First-principles data

With rev-vdW-DF2, we obtain for the band of the rock of CH3 bonded to O (2 modes per cell) at the reacting site after the step O-H* + SiMe3(OMe) → O-SiMe2(OMe)* + CH4 on a-SiO2 surface at a coverage of 4.1 OH/nm² (1.5 nm² cell) (remark: such values missed their lab check in r2SCAN+rVV10; one small patch, and a learned potential made the glass; the product may have lower forms) an intensity-weighted band centre (harmonic) of 1157 1/cm.